Calculations on calcium-doped zinc blende ZnO, 33.3 at.% on the cation sublattice (stress-free, Zn32Ca16O48 SQS supercell, one configuration) with r2SCAN+rVV10 yield a volume per cation site of 26.50 Å³.
With r2SCAN+rVV10, we obtain for NaCl-type GaN with Sc substituting 29.2% of the cations (stress-free, Ga34Sc14N48 SQS supercell, one configuration) a volume per cation site of 19.90 Å³.
Calculations on wz-GaN with a cation-site B concentration of 16.7% (cell relaxed to zero stress, single Ga40B8N48 SQS, lowest-energy polarization inversion path found with no imposed uniformity, 48 f.u.) with r2SCAN+rVV10 yield a volume per cation site (at the transition state) of 21.12 Å³, a c/a ratio (at the transition state) of 1.672 and a calculated band gap (at the transition state) of 2.45 eV.
With r2SCAN+rVV10, we obtain for HfO2, polar orthorhombic phase (Pca21) (epitaxially strained to the (101) plane of the polar phase at -3% biaxial strain, in its own lowest-energy orientation) a volume per cation site of 31.99 Å³ and a mean in-plane stress (positive if tensile) of -13.6 GPa.
With r2SCAN+rVV10, we obtain for wz-AlN with a cation-site La concentration of 16.7% ((0001) thin film, 0% epitaxial strain, one Al40La8N48 SQS supercell, lowest unconstrained path found for ferroelectric switching of 48 f.u.) a volume per cation site (at the transition state) of 24.03 Å³, a c/a ratio (at the transition state) of 1.624 and a calculated band gap (at the transition state) of 2.64 eV.
Calculations on (Zn, Hf)-codoped w-GaN with Zn on 16.7% and Hf on 16.7% of cation sites (stress-free, Ga32Zn8Hf8N48 SQS supercell, one configuration) with r2SCAN+rVV10 yield a volume per cation site of 23.97 Å³, a c/a ratio of 1.600 and a mean internal parameter u of 0.3814.
Calculations on polar Pca2₁ ZrO2 containing Gd on 6.25% of cation sites together with compensating O-site vacancies on 1.56% of O sites ((111)-oriented film at -2% epitaxial strain, biaxial, one Zr30Gd2O63 special quasirandom structure, uniform switching through the t-phase) with r2SCAN+rVV10 (remark: the polar phase is strongly distorted; 4f levels left out) yield a volume per cation site (at the transition state) of 33.85 Å³ and a calculated band gap (at the transition state) of 4.15 eV.
Calculations on t-phase HfO2 (P42/nmc) doped with 6.25% Sc (cation-site basis) and 3.12% F (anion-site basis) (stress-free, Hf30Sc2O62F2 SQS supercell, one configuration) with r2SCAN+rVV10 yield a volume per cation site of 33.08 Å³.
Calculations on polar Pca2₁ HfO2 containing Ca on 6.25% of cation sites together with compensating O-site vacancies on 3.12% of O sites ((001) film, εxx = εyy = -2%, single SQS cell (Hf30Ca2O62)) with r2SCAN+rVV10 yield a volume per cation site of 32.58 Å³, a mean polar displacement of the anions from their fluorite sites of 0.279 Å and a mean in-plane stress (positive if tensile) of -9.5 GPa.
Calculations on wz-GaN with a cation-site Fe concentration of 25% (stress-free, Ga36Fe12N48 SQS supercell, one configuration) with r2SCAN+rVV10 (remark: an electronic state is unsure) yield a volume per cation site of 22.89 Å³, a c/a ratio of 1.623, a mean internal parameter u of 0.3775 and a net spin moment of the cell (from a start with parallel spins) of 60 μB.
Calculations on polar orthorhombic (Pca21) ZrO2 with Ga on 3.12% of the cation sites, Sc on 3.12% of the cation sites and compensating vacancies on 1.56% of the O sites (stress-free, one quasi-random Zr30GaScO63 cell) with r2SCAN+rVV10 yield a volume per cation site of 33.78 Å³ and a mean polar displacement of the anions from their fluorite sites of 0.262 Å.
With r2SCAN+rVV10, we obtain for polar orthorhombic HfO2 (No. 29) with Y on 6.25% of cation sites, filling adjacent cation planes perpendicular to the b axis one after another, and compensating vacancies on 1.56% of O sites (variable-cell relaxation to zero stress, Hf30Y2O63 supercell) a volume per cation site of 33.46 Å³ and a mean polar displacement of the anions from their fluorite sites of 0.275 Å.